Calculated properties

Q: What does LAK on r2SCAN geometries give for an O atom (bonded to 2 In and 2 Zn at 2.02 to 2.19 Å) in a-InGaZnO (In:Ga:Zn = 2:2:1) (defect-free, quenched sample 8) (remark: such values missed their lab check; a learned potential made the glass)?
A: The electric quadrupole coupling constant C_Q of the O-17 nucleus is 1.17 MHz.

Q: What does r²SCAN give for an O atom (bonded to 3 Ga; 2.74 Å from the defect) at an O vacancy holding two H (charge 0; as two H on metals; the missing O was bonded to 2 Ga and 1 Zn; nearest metals Ga at 1.9 Å, Zn at 1.9 Å, Ga at 2.2 Å, Ga at 2.8 Å and In at 3.6 Å) in a-InGaZnO (In:Ga:Zn = 2:1:1) (remark: such values missed their lab check; a learned potential made the glass; includes a lasting rearrangement of the glass)?
A: The electric quadrupole coupling constant C_Q of the O-17 nucleus is 5.15 MHz and the ηQ is 0.23.

Task: estimate the r²SCAN result for an O atom (bonded to 1 In and 3 Zn; 3.31 Å from the defect) at an O vacancy holding one H (charge +1; as H on metal; the missing O was bonded to 1 In and 4 Zn; nearest metals Zn at 1.8 Å, Zn at 2.2 Å, In at 2.2 Å, Zn at 2.6 Å and Zn at 2.7 Å) in amorphous In-Zn oxide (In:Zn = 1:5) (remark: such values missed their lab check; a learned potential made the glass; the sign means little, as η is near 1).
Answer: electric quadrupole coupling constant C_Q of the O-17 nucleus -1.84 MHz and ηQ 0.92

Task: estimate the HSE06 on r2SCAN geometries result for an O atom (bonded to 1 In and 2 Ga; 3.49 Å from the defect) at an O vacancy holding one H (charge -1; as H on metal; the missing O was bonded to 2 Ga and 1 Zn; nearest metals Ga at 1.9 Å, Zn at 2.5 Å, Ga at 2.9 Å, Ga at 3.1 Å and In at 3.6 Å) in a-InGaZnO₄ (remark: such values missed their lab check; a learned potential made the glass; metals trap two of the electrons, and in HSE06 such forms are almost never as stable as charge +1; includes a lasting rearrangement of the glass).
Answer: electric quadrupole coupling constant C_Q of the O-17 nucleus 5.33 MHz

Q: What does r²SCAN give for an O atom (bonded to 1 Ga and 2 Zn at 1.78 to 1.93 Å) in amorphous Ga-Zn oxide (Ga:Zn = 1:2) (defect-free, quenched sample 2) (remark: such values missed their lab check; a learned potential made the glass)?
A: The electric quadrupole coupling constant C_Q of the O-17 nucleus is 5.13 MHz and the ηQ is 0.65.

Task: estimate the HSE06 on r2SCAN geometries result for an O atom (bonded to 4 Ga; to 3 Ga without the defect; 3.78 Å from the defect) at interstitial H (charge -1; as a hydroxyl; nearest metals Ga at 2.2 Å, Ga at 2.7 Å, Ga at 3.0 Å, Ga at 3.2 Å and Ga at 3.3 Å) in amorphous Ga2O3 (remark: such values missed their lab check; a learned potential made the glass; metals trap two of the electrons, and in HSE06 such forms are almost never as stable as charge +1; includes a lasting rearrangement of the glass).
Answer: electric quadrupole coupling constant C_Q of the O-17 nucleus 3.99 MHz

Q: What does HSE06 on r2SCAN geometries give for an O atom (bonded to 3 In; 2.67 Å from the defect) at interstitial H (charge -1; as a hydroxyl; nearest metals Zn at 2.6 Å, Ga at 2.6 Å, In at 2.8 Å, Ga at 2.9 Å and Zn at 3.3 Å) in amorphous In-Ga-Zn oxide (In:Ga:Zn = 3:2:1) (remark: such values missed their lab check; a learned potential made the glass; metals trap two of the electrons, and in HSE06 such forms are almost never as stable as charge +1; includes a lasting rearrangement of the glass)?
A: The electric quadrupole coupling constant C_Q of the O-17 nucleus is 5.85 MHz.

Task: estimate the HSE06 on r2SCAN geometries result for an O atom (bonded to 2 In and 1 Ga; to 3 In without the defect; 2.73 Å from the defect) at an O vacancy holding one H (charge -1; as H on metal; the missing O was bonded to 3 In; nearest metals In at 1.5 Å, In at 2.2 Å, Ga at 2.5 Å, In at 2.7 Å and In at 3.5 Å) in a-InGaZnO (In:Ga:Zn = 3:1:2) (remark: such values missed their lab check; a learned potential made the glass; it may ionize in a larger cell; metals trap two of the electrons, and in HSE06 such forms are almost never as stable as charge +1; includes a lasting rearrangement of the glass).
Answer: electric quadrupole coupling constant C_Q of the O-17 nucleus 4.32 MHz

Q: What does LAK on r2SCAN geometries give for an O atom (bonded to 1 Ga and 3 Zn at 1.86 to 2.38 Å) in a-GaZnO (Ga:Zn = 1:5) (defect-free, quenched sample 2) (remark: such values missed their lab check; a learned potential made the glass)?
A: The electric quadrupole coupling constant C_Q of the O-17 nucleus is 4.01 MHz.

Q: What does r²SCAN give for an O atom (bonded to 3 In at 2.05 to 2.14 Å) in amorphous In2O3 (defect-free, quenched sample 3) (remark: such values missed their lab check; a learned potential made the glass)?
A: The electric quadrupole coupling constant C_Q of the O-17 nucleus is 3.36 MHz and the ηQ is 0.08.

Q: What does HSE06 on r2SCAN geometries give for an O atom (bonded to 4 Zn; 3.74 Å from the defect) at an O vacancy holding two H (charge +2; as one H on metal and a hydroxyl; the missing O was bonded to 1 Ga and 3 Zn; nearest metals Ga at 1.7 Å, Zn at 2.0 Å, Zn at 2.1 Å, Zn at 2.4 Å and Ga at 3.3 Å) in amorphous In-Ga-Zn oxide (In:Ga:Zn = 1:3:6) (remark: such values missed their lab check; a learned potential made the glass; includes a lasting rearrangement of the glass; the sign means little, as η is near 1)?
A: The electric quadrupole coupling constant C_Q of the O-17 nucleus is -2.65 MHz.

Q: What does r²SCAN give for an O atom (bonded to 3 Ga; 2.98 Å from the defect) at an O vacancy (charge 0; the missing O was bonded to 1 In and 2 Ga; nearest metals In at 1.1 Å, Ga at 1.5 Å, Ga at 3.2 Å, Ga at 3.3 Å and Ga at 3.4 Å) in a-InGaZnO (In:Ga:Zn = 1:4:1) (remark: such values missed their lab check; a learned potential made the glass; includes a lasting rearrangement of the glass)?
A: The electric quadrupole coupling constant C_Q of the O-17 nucleus is 6.64 MHz and the ηQ is 0.15.

Task: estimate the HSE06 on r2SCAN geometries result for an O atom (bonded to 3 In and 1 Ga; to 2 In and 1 Ga without the defect; 3.00 Å from the defect) at an O vacancy holding two H (charge +2; as one H on metal and a hydroxyl; the missing O was bonded to 4 In; nearest metals In at 2.1 Å, In at 2.2 Å, In at 2.3 Å, In at 2.7 Å and In at 3.6 Å) in a-InGaZnO (In:Ga:Zn = 4:1:1) (remark: such values missed their lab check; a learned potential made the glass; includes a lasting rearrangement of the glass).
Answer: electric quadrupole coupling constant C_Q of the O-17 nucleus 4.25 MHz

Task: estimate the LAK on r2SCAN geometries result for an O atom (of a hydroxyl; neighbours Zn at 2.06 Å (which has 5 O), In at 2.12 Å (6 O); H at 0.971 Å; 0.97 Å from the defect) at interstitial H (charge -1; as a hydroxyl; nearest metals In at 2.4 Å, Zn at 2.5 Å, In at 2.6 Å, Zn at 2.6 Å and Ga at 3.5 Å) in amorphous In-Ga-Zn oxide (In:Ga:Zn = 1:1:4) (remark: such values missed their lab check; a learned potential made the glass; it may ionize in a larger cell; metals trap two of the electrons, and in HSE06 such forms are almost never as stable as charge +1).
Answer: electric quadrupole coupling constant C_Q of the O-17 nucleus -6.41 MHz and ηQ 0.54

Q: What does r²SCAN give for an O atom (bonded to 3 In and 1 Zn; 3.31 Å from the defect) at an O vacancy holding one H (charge +1; as H on metal; the missing O was bonded to 2 In and 1 Ga; nearest metals Ga at 2.0 Å, In at 2.4 Å, In at 2.7 Å, In at 3.1 Å and In at 3.3 Å) in a-InGaZnO (In:Ga:Zn = 10:1:1) (remark: such values missed their lab check; a learned potential made the glass)?
A: The electric quadrupole coupling constant C_Q of the O-17 nucleus is 1.42 MHz and the ηQ is 0.71.

Q: What does LAK on r2SCAN geometries give for an O atom (bonded to 4 Zn; 1.83 Å from the defect) at an O vacancy (charge +2; the missing O was bonded to 1 In and 3 Zn; nearest metals Zn at 1.8 Å, Zn at 2.4 Å, Zn at 2.5 Å, Zn at 2.9 Å and In at 3.2 Å) in a-InGaZnO (In:Ga:Zn = 5:1:6) (remark: such values missed their lab check; a learned potential made the glass)?
A: The electric quadrupole coupling constant C_Q of the O-17 nucleus is -3.64 MHz.

Q: What does LAK on r2SCAN geometries give for an O atom (bonded to 4 In at 2.08 to 2.49 Å) in a-InZnO (In:Zn = 1:1) (defect-free, quenched sample 1) (remark: such values missed their lab check; a learned potential made the glass)?
A: The electric quadrupole coupling constant C_Q of the O-17 nucleus is 2.42 MHz.

Task: estimate the LAK on r2SCAN geometries result for an O atom (of a hydroxyl; neighbours Ga at 1.86 Å (which has 4 O), Zn at 1.93 Å (4 O); H at 1.001 Å; 1.0 Å from the defect) at interstitial H (charge +1; as a hydroxyl; nearest metals Zn at 2.3 Å, Ga at 2.4 Å, Zn at 2.6 Å, Zn at 2.8 Å and Ga at 3.1 Å) in amorphous Ga-Zn oxide (Ga:Zn = 2:1) (remark: such values missed their lab check; a learned potential made the glass).
Answer: electric quadrupole coupling constant C_Q of the O-17 nucleus 5.76 MHz and ηQ 0.67

Task: estimate the HSE06 on r2SCAN geometries result for an O atom (bonded to 1 In, 1 Ga and 2 Zn; 3.54 Å from the defect) at interstitial H (charge -1; as H on metal; nearest metals Zn at 1.8 Å, In at 1.9 Å, Zn at 2.4 Å, In at 3.3 Å and Zn at 3.4 Å) in a-InGaZnO (In:Ga:Zn = 2:1:2) (remark: such values missed their lab check; a learned potential made the glass; usually not the lowest form at this charge).
Answer: electric quadrupole coupling constant C_Q of the O-17 nucleus -2.11 MHz

Task: estimate the r²SCAN result for an O atom (bonded to 1 In and 3 Zn; 3.48 Å from the defect) at an O vacancy holding one H (charge -1; as H on metal; the missing O was bonded to 1 In and 3 Zn; nearest metals Zn at 1.5 Å, Zn at 1.7 Å, Zn at 1.8 Å, Zn at 2.6 Å and Zn at 2.9 Å) in a-InZnO (In:Zn = 1:3) (remark: such values missed their lab check; a learned potential made the glass; metals trap two of the electrons, and in HSE06 such forms are almost never as stable as charge +1; the sign means little, as η is near 1).
Answer: electric quadrupole coupling constant C_Q of the O-17 nucleus -2.17 MHz and ηQ 0.90